1. clean (001)-oriented monoclinic ZrO₂ surface, surface Zr atom (bonded to 5 O, and to O of the adsorbate; 1.2 Å below the adsorbate-free surface's top heavy atom; one of 2 alike) beside reacted MoO2Cl2 (split into ClMoO2 (on O and Zr) and Cl (on Zr)), coverage 0.93 per nm²: HSE06 ΔSCF on r²SCAN+rVV10 geometries (remark: its lab check passed, but had no case like this; the surface is metastable, as it has a lower form; other products may be lower; less sure for a transition metal in a compound) ΔBE(Zr 3d5/2) vs. the substrate peak 0.03 eV